Computed values

## cadmium telluride in F-43m, in shear on (111) along [11-2], other stresses relaxed
r²SCAN results
lowest phonon frequency on a small supercell's q-grid at shear strain γ = 45.5% (zone-center acoustic modes omitted, negative for an unstable mode): 0.37 THz

## InSb in F-43m, in tension along [111], other stresses relaxed
r²SCAN results
min. phonon freq. (15% tensile strain, small-supercell q-points, excl. Γ acoustic modes, imaginary if < 0): 1.17 THz

## Ir in Fm-3m, in biaxial tension in (110), equal strains in the plane, free along its normal
r²SCAN results
frequency of the softest non-translational phonon mode in a small supercell under 4% biaxial strain (negative values denote imaginary modes): 2.40 THz
frequency of the softest non-translational phonon mode in a small supercell under 6% biaxial strain (negative values denote imaginary modes): 1.74 THz

## ruthenium in P63/mmc, in tension along [0001], other stresses relaxed
r²SCAN results
remark: past the first instability in r2SCAN
min. phonon freq. (7.5% tensile strain, small-supercell q-points, excl. Γ acoustic modes, imaginary if < 0): -1.06 THz
min. phonon freq. (10% tensile strain, small-supercell q-points, excl. Γ acoustic modes, imaginary if < 0): -3.06 THz
min. phonon freq. (15% tensile strain, small-supercell q-points, excl. Γ acoustic modes, imaginary if < 0): -4.69 THz

## SiO2 in P3121, α-quartz structure, in tension along [10-1-1], other stresses relaxed
r²SCAN results
remark: the indices depend on the axes' setting, which may be turned 180° about c from the usual one
min. phonon freq. (4.4% tensile strain, small-supercell q-points, excl. Γ acoustic modes, imaginary if < 0): 0.74 THz

## titanium disilicide in Fddd, C54 structure, axes b < a < c, in shear on (001) along [100], other stresses relaxed
r²SCAN results
lowest phonon frequency on a small supercell's q-grid at shear strain γ = 21% (zone-center acoustic modes omitted, negative for an unstable mode): 3.87 THz

## carbon in Fd-3m, in shear on (111) along [-1-12], other stresses relaxed
r²SCAN results
lowest phonon frequency on a small supercell's q-grid at shear strain γ = 26.2% (zone-center acoustic modes omitted, negative for an unstable mode): 15.32 THz

## indium phosphide in F-43m, under a constant hydrostatic tension of 2 GPa, in tension along [100], other stresses relaxed, stress and strain counted from the hydrostatic state
r²SCAN results
min. phonon freq. (30% tensile strain, small-supercell q-points, excl. Γ acoustic modes, imaginary if < 0): 1.53 THz

## Rh in Fm-3m, under a constant hydrostatic tension of 2 GPa, in tension along [111], other stresses relaxed, stress and strain counted from the hydrostatic state
r²SCAN results
remark: run without spin, though a magnetic state lies lower at the highest stress
min. phonon freq. (5% tensile strain, small-supercell q-points, excl. Γ acoustic modes, imaginary if < 0): 2.69 THz
min. phonon freq. (7.5% tensile strain, small-supercell q-points, excl. Γ acoustic modes, imaginary if < 0): 1.46 THz

## nickel monosilicide in Pnma, MnP-type structure, axes b < a < c, in shear on (010) along [100], other stresses relaxed
r²SCAN results
lowest phonon frequency on a small supercell's q-grid at shear strain γ = 14% (zone-center acoustic modes omitted, negative for an unstable mode): 3.77 THz

## platinum dialuminide in Fm-3m, fluorite-type structure, in tension along [100], other stresses relaxed
r²SCAN results
remark: past the first instability in r2SCAN
min. phonon freq. (10% tensile strain, small-supercell q-points, excl. Γ acoustic modes, imaginary if < 0): 0.95 THz
min. phonon freq. (12.5% tensile strain, small-supercell q-points, excl. Γ acoustic modes, imaginary if < 0): -0.85 THz
min. phonon freq. (20% tensile strain, small-supercell q-points, excl. Γ acoustic modes, imaginary if < 0): -1.91 THz
min. phonon freq. (30% tensile strain, small-supercell q-points, excl. Γ acoustic modes, imaginary if < 0): -2.16 THz
min. phonon freq. (47.5% tensile strain, small-supercell q-points, excl. Γ acoustic modes, imaginary if < 0): -5.46 THz

## boron nitride in F-43m, in tension along [100], other stresses relaxed
r²SCAN results
remark: past the first instability in r2SCAN
min. phonon freq. (27.5% tensile strain, small-supercell q-points, excl. Γ acoustic modes, imaginary if < 0): 3.94 THz
min. phonon freq. (30% tensile strain, small-supercell q-points, excl. Γ acoustic modes, imaginary if < 0): -7.05 THz
min. phonon freq. (35% tensile strain, small-supercell q-points, excl. Γ acoustic modes, imaginary if < 0): -13.46 THz